Calculated properties

| Formula | Space group | Theory | Result | experiment |
|---|---|---|---|---|
| YNi2GeP | I4mm | r²SCAN | elastic constant (C11) 246 GPa; elastic constant (C12) 66.4 GPa; elastic constant (C13) 107 GPa; elastic constant (C33) 224 GPa; elastic constant (C44) 89.3 GPa; elastic constant (C66) 58.1 GPa | - |
| C18H16CoN6O2S2 | P-1 | r2SCAN+rVV10 | elastic constant (C44) 9.3 GPa; elastic constant (C55) 14.0 GPa; elastic constant (C66) 4.0 GPa; elastic constant (C14) -5.4 GPa; elastic constant (C15) 21.6 GPa; elastic constant (C16) -7.0 GPa | - |
| CaLa2IrO6 | P21/c | r²SCAN | elastic constant (C11) 216 GPa; elastic constant (C12) 156 GPa; elastic constant (C13) 98.8 GPa; elastic constant (C22) 218 GPa; elastic constant (C23) 97.7 GPa; elastic constant (C33) 246 GPa | - |
| La3Ru2Ga3 | C2/m | r²SCAN | elastic constant (C44) 30.8 GPa; elastic constant (C55) 13.8 GPa; elastic constant (C66) 51.9 GPa; elastic constant (C15) 3.4 GPa; elastic constant (C25) -2.7 GPa; elastic constant (C35) -4.4 GPa | - |
| Sr2NiPdAs4 | Amm2 | r²SCAN | elastic constant (C11) 131 GPa; elastic constant (C12) 48.5 GPa; elastic constant (C13) 59.5 GPa; elastic constant (C22) 112 GPa; elastic constant (C23) 50.8 GPa; elastic constant (C33) 141 GPa | - |
| pyrite FeS2 | Pa-3 | r²SCAN | elastic constant (C11) 407 GPa; elastic constant (C12) 29.8 GPa; elastic constant (C44) 121 GPa | C11 361 GPa (pyrite, single crystal, 298 K), C12 31 GPa (pyrite, single crystal, 298 K), C44 107 GPa (pyrite) |
| CeZrF7 | P21 | r2SCAN+U | elastic constant (C46) 2.5 GPa | - |
| Sr3Ni2In3 | C2/m | r²SCAN | elastic constant (C46) -2.5 GPa | - |
| Ca2Ir2In3Ge | Cm | r²SCAN | elastic constant (C46) 3.5 GPa | - |
| NpS2Cl2 | C2/m | r2SCAN+rVV10 | elastic constant (C11) 33.2 GPa; elastic constant (C12) 23.5 GPa; elastic constant (C13) 6.8 GPa; elastic constant (C22) 54.0 GPa; elastic constant (C23) 11.1 GPa; elastic constant (C33) 24.5 GPa | - |
| Y2CuZn4Al3 | P-4m2 | r²SCAN | elastic constant (C11) 146 GPa; elastic constant (C12) 40.8 GPa; elastic constant (C13) 69.6 GPa; elastic constant (C33) 127 GPa; elastic constant (C44) 47.8 GPa; elastic constant (C66) 46.0 GPa | - |
| ZrCoAl | Pnma | r²SCAN | elastic constant (C11) 202 GPa; elastic constant (C12) 119 GPa; elastic constant (C13) 113 GPa; elastic constant (C22) 199 GPa; elastic constant (C23) 120 GPa; elastic constant (C33) 232 GPa | - |